First-principles data

Crystal & Symmetry & Case & Method & Remark & Substitution energy [eV] \\
\hline
CaMnGe2O7 & C2 & Pb substituting for Ge, 1 in 6 & LAK & doubtful: it includes the strain energy of another functional's geometry & 3.35 \\
pyrite-type palladium diselenide & - & Ti on the Pd site, 1 in 8 & HSE06 & - & -1.63 \\
Sr$_{8}$Bi$_{4}$OF$_{2}$ & I4/mmm & Sn on the Bi site (14-fold site), 1 in 8 & BEEF-vdW & doubtful: it includes the strain energy of another functional's geometry & 1.26 \\
GaAl4As3Sb2 & I-4m2 & Ge substituting for Al (site 1 of 2), 1 in 20 & optB88-vdW & doubtful: it includes the strain energy of another functional's geometry & 1.43 \\
SnTeS$_{4}$ & - & Bi on the Sn site in a sheet, 1 in 12 & r2SCAN & doubtful & 1.03 \\
BaSrAl4 & F-43m & Ca substituting for Sr, 1 in 4 & PET-OMAD-S (machine-learned potential) & - & -0.05 \\
dihafnium silicide & I4/mcm & Pb on the Si site, 1 in 8 & r²SCAN+SOC & doubtful: it includes the strain energy of another functional's geometry & 2.58 \\
Ag$_{6}$ZnGa & P4/mmm & Ge on the Ga site, 1 in 4 & GAM & doubtful: it includes the strain energy of another functional's geometry & 0.58 \\